Crystal	Space group	System	Functional	Remark	Result
HgCN<sub>2</sub>	P2<sub>1</sub>/c	-0.5% biaxial strain in the (001) plane	rev-vdW-DF2	-	median optical transition energy E<sub>med</sub> 5.892 eV; strain energy 0.262 meV/atom; ⟨σ<sub>∥</sub>⟩ (tension positive) -0.406 GPa
In<sub>2</sub>AlBP<sub>4</sub>	Amm2	-	DFT (PBEsol)	-	median optical transition energy E<sub>med</sub> 3.996 eV
In<sub>2</sub>TaNbO<sub>8</sub>	P2	-	DFT (r2SCAN)	-	median optical transition energy E<sub>med</sub> 7.854 eV
NaBrF<sub>2</sub>	R-3m	-2.4% biaxial strain in the (0001) plane	DFT (PBEsol)	-	median optical transition energy E<sub>med</sub> 7.849 eV; strain energy 3.632 meV/atom; ⟨σ<sub>∥</sub>⟩ (tension positive) -1.070 GPa
ScAl<sub>6</sub>GaN<sub>8</sub>	P3m1	-	MN15-L	-	median optical transition energy E<sub>med</sub> 8.878 eV
Na<sub>2</sub>Se<sub>5</sub>	C2/m	+1.5% shear strain between [001] and [010]	DFT (PBEsol)	-	median optical transition energy E<sub>med</sub> 1.976 eV; strain energy 0.086 meV/atom; shear stress τ 0.077 GPa
SnGe<sub>2</sub>SiSe<sub>8</sub>	P-4	-	MS-PBEl	doubtful: it relaxed to a cell whose proportions differ from the given one's by over 8%	median optical transition energy E<sub>med</sub> 5.001 eV
CuNbO<sub>3</sub>	P2<sub>1</sub>/c	+2% biaxial strain in the (001) plane, other dimensions held	DFT (PBEsol)	-	median optical transition energy E<sub>med</sub> 3.079 eV; strain energy 10.75 meV/atom; ⟨σ<sub>∥</sub>⟩ (tension positive) 7.845 GPa
AgGaSO	C2	-	TASK	doubtful: a label or description may not fit the structure that was computed	median optical transition energy E<sub>med</sub> 7.649 eV
zinc-blende MgSe	-	+1.5% biaxial strain in the (001) plane	HSE06+BSE	-	median optical transition energy E<sub>med</sub> 5.260 eV
ZnGaNO	Pca2<sub>1</sub>	-	AM05	-	median optical transition energy E<sub>med</sub> 7.330 eV
Y6WO12	R-3	at 4 GPa	DFT (PBEsol)	-	median optical transition energy E<sub>med</sub> 8.443 eV